At the r2SCAN+U+rVV10 level, Cr3 O6 V1 (R3̄, rhombohedral) shows a bulk modulus K of 236 GPa.
At the r2SCAN meta-GGA level, Lu2HfN3 (P-3m1) shows a bulk modulus K of 219 GPa.
According to HSE06 hybrid DFT, ZnSnF₆ (zinc hexafluorostannate) (R3̄, rhombohedral) (remark: or more) has a minimum vertical separation between the two lowest conduction bands near the CBM (HSE06) of 3 eV and a minimum vertical separation between the two lowest conduction bands near the CBM (HSE06, up to 5 eV) of 5.00 eV.
According to HSE06 hybrid DFT, SnP₂O₇ (tin(IV) pyrophosphate) (P2₁2₁2₁, orthorhombic) has a calculated direct band gap of 5.69 eV, a ρ_calc of 3.48 g/cm^3 and a decomposition energy (negative if stable) of 38 meV atom⁻¹.
At the r2SCAN meta-GGA level, a (110)-oriented surface of Cu1 Li1 Te1 (F4̄3m, cubic) shows an E_vac − E_VBM of 4.17 eV.
At the r2SCAN+U level, CuFeO₂ (cuprous ferrite) (Pna2₁, orthorhombic) shows a calculated EP at the smallest direct gap of 0.00 eV, a calculated optical absorption edge minus bandgap of 0.30 eV, a birefringence at 589 nm of 0.821 and a n(589 nm) of 2.96.
According to Boltzmann equation in PET-MAD, on a structure that the potential relaxed and DFT didn't, Ge1 Ir2 Te3 (P2₁, monoclinic) (temperature: 300) (remark: without scattering by electrons) has a phononic thermal conductivity κph parallel to the crystallographic b axis at 300 K from the BTE with a machine learning potential (MLP) of 14.25 W m-1 K-1 and a lattice thermal conductivity κL in the c direction at 300 K from the phonon BTE with a machine learning interatomic potential of 13.86 W m-1 K-1.
According to HSE06 hybrid DFT, Ag1 F4 Li1 (C2/c, monoclinic) (wavelength: 193) has an index of refraction at λ = 193 nm (HSE06) of 1.03 and a HSE06 birefringence at 193 nm of 0.331.